Simulation summary

low-density a-InGaZnO$_{4}$ (ρ = 5.24 g/cm³), Ga atom (bonded to 4 O; 2.77 Å from the defect) at an O vacancy holding one H (charge +1; as H on metal; the missing O was bonded to 2 Ga and 1 Zn; nearest metals Ga at 1.7 Å, Zn at 1.8 Å, Ga at 2.8 Å, Zn at 3.4 Å and Ga at 3.7 Å) by LAK on r²SCAN geometries (remark: such values missed their lab check; a learned potential made the glass; the structure isn't a minimum in HSE06; includes a lasting rearrangement of the glass) -> ⁷¹Ga C_Q 12.0 MHz